| Crystal | Space group | System | Theory | Remark | Highest Γ-point phonon frequency [cm^-1] |
|---|---|---|---|---|---|
| Ta2Se3 | P21/m | -2% biaxial strain in the (010) plane | r2SCAN meta-GGA | without LO-TO splitting | 285 |
| VW3CN | Imm2 | +3% biaxial strain in the (010) plane, other dimensions held | DFT (PBEsol) | without LO-TO splitting | 697 |
| ordered In0.6Al0.4P0.8Sb0.2 | R3m | - | PET-OMAD-S (machine-learned potential) | without LO-TO splitting | 429 |
| AlLaSi2 | P-3m1 | - | HSE06 hybrid DFT | without LO-TO splitting | 387 |
| Zr2Al2O7 | Fd-3m | - | DFT (PBEsol) | without LO-TO splitting | 780 |
| CdHf5 | P4/mmm | - | SevenNet-l3i5 (machine-learned potential) | without LO-TO splitting | 128 |
| ordered In0.5Al1.5NAs | P3m1 | - | DFT (PBEsol) | without LO-TO splitting | 666 |
| Li4NI | P4/nmm | - | PBEsol+D3(BJ) | without LO-TO splitting | 722 |